Calculations on polar orthorhombic (Pca21) HfO2 with Al on 6.25% of the cation sites and compensating vacancies on 1.56% of the O sites ((001) film at -3% biaxial strain, one quasi-random Hf30Al2O63 cell, single domain, axis 1 the long one and 3 along the polarization as counted from fluorite) with LDA (remark: not checked against measurements) yield a 33 component of the piezoelectric stress tensor e of -0.10 C/m², a 31 component of the piezoelectric stress tensor e of 0.34 C/m², a 32 component of the piezoelectric stress tensor e of -1.42 C/m², a 15 component of the piezoelectric stress tensor e of 0.26 C/m² and a 24 component of the piezoelectric stress tensor e of 1.16 C/m².

Calculations on a slab model of the monoclinic HfO2 (100) surface (P21/c, free-standing, 6 cation layers) (NH3 coverage of 2 per 27 Å² on each side) with r2SCAN+rVV10 (remark: the same calculation in HSE06 missed its lab check; sensitive to the arrangement of H; the k-mesh can miss a band edge) yield an ionization energy (IE) from the bulk VBM to the mean vacuum level of the two faces of 4.44 eV.

Calculations on Si-site Ti (Ti_Si) in GeSi3 (space group P-4m2, #115) (ordered alloy, 2g site coordinated by 2 Si and 2 Ge (mean distance 2.38 Å), growth conditions minimizing the formation energy, μ_Ti = -1.66 eV and μ_Si = 0 eV referenced to the elemental phases) with r2SCAN with HSE06 band edges (remark: not checked against measurements) yield a defect formation energy at the valence band maximum (q = +2) of 3.82 eV, a defect formation energy at the valence band maximum (q = +1) of 3.80 eV, a defect formation energy at the valence band maximum (q = 0) of 3.44 eV, a defect formation energy at the valence band maximum (q = -1) of 4.42 eV and a defect formation enthalpy with the Fermi energy at midgap of 3.44 eV.

Calculations on *CHCHCCH → *CHCCHC + *H over Ru(10-15) with rev-vdW-DF2 yield a breaking C-H bond distance at the TS of 1.64 Å, a ν‡ (magnitude of the imaginary frequency, fixed slab) of 705 cm^-1, a net Bader charge on the adsorbate in the activated complex of -1.09 e and a zero-point energy correction to the forward activation energy of -0.12 eV.